Calculated properties

With PBEsol, we obtain for monoclinic NiCo4Rh3 in Pm, no. 6 ([100]–[010] shear strain: +6.75%) an average nearest-neighbour interatomic distance of 2.435 Å, a distance from rhodium to the closest atom in its first coordination shell of 2.480 Å and a d_max from Rh to its first coordination shell of 2.652 Å.
Calculations on YIr2In in P63/mmc (+4.5% uniaxial strain along [1-100]) with PBEsol (remark: doubtful: the average over energy may be far from the value at the Fermi level itself, and can even change the other way) yield a density of states within about 0.2 eV of the Fermi energy of 1.106 states/eV per atom.
Calculations on Ta7V in Pmmm with PET-OMat-S (machine-learned potential) yield a volume of 18 Å3/atom.
Calculations on cubic Cd7Ir3 in Im-3m, no. 229 with OFR2 yield a density of states within about 0.4 eV of the Fermi energy of 0.493 states/eV per atom.
Calculations on tetragonal Au3V in I4/mmm, no. 139 with PBEsol (remark: not the ground state; without LO-TO splitting) yield a highest phonon wavenumber at q = 0 (without LO–TO splitting) of 188 cm⁻¹.
Calculations on monoclinic CaO6Br2 in C2/c, no. 15 with PBEsol yield a static k value of 12.
Calculations on orthorhombic Ga4Sb4P5As3 in Pmm2, no. 25 with r2SCAN+rVV10 yield a density of states within about 0.4 eV of the Fermi energy of 0.282 states/eV per atom.
With r2SCAN, we obtain for CsRbIn2Br4 in P1 an orientationally averaged effective hole mass (harmonic average) of 0.721 m0 and an energy difference ΔE with respect to the C2 arrangement having 100% dissimilar-atom pairs of -2.929 meV atom⁻¹.